optB88-vdW predicts that Lu$_2$N (space group R$\bar{3}$m) has a resistivity times mean free path, ρλ (in the basal plane) of 10.71 10⁻¹⁶ Ω m² and a resistivity times mean free path, ρλ (along c) of 35.70 10⁻¹⁶ Ω m².

GGA-PBEsol predicts that NbW (space group Cmme) has an electron-phonon coupling constant λ of 0.322 and an electrons' mean free path at 300 K of 12.15 nm.

HSE predicts that MgHfN$_2$ (space group R$\bar{3}$m) has a formation energy of -1.5 eV/atom.

LDA gives Hf$_4$N (space group Cmmm) a computed band gap of 0.0 eV.

HSE gives LiYS$_2$ (space group I4$_1$/amd) (-0.8% biaxial strain in the (001) plane) a computed smallest direct gap of 2.955 eV.

HSE gives Ca2MoInN (space group P4/mmm) a lowest optical phonon at the zone centre (negative if imaginary) of 32.83 cm⁻¹.

PET-MAD-S 1.6 (machine-learned potential) predicts that Zr2Nb2CN (space group P3m1) has a volume of 15 Å³/atom.

GGA-PBEsol predicts that Mn5As (space group Cmmm) (remark: doubtful) has a net magnetic moment of 0.5 μB/atom.